First-principles data

r²SCAN+rVV10 with HSE06 band edges run on P42/mnm MgF2(110) with a Cmcm YBO3(100) overlayer finished: VBM of the film relative to the substrate = 2.62 eV, CBM of the film relative to the substrate = 0.108 eV
r²SCAN+rVV10 run on film of Im-3m W(110) on P63/mmc MoS2(0001) (remark: this method failed a lab check: work of separation) finished: work of separation (WoS) = 1.58 J/m2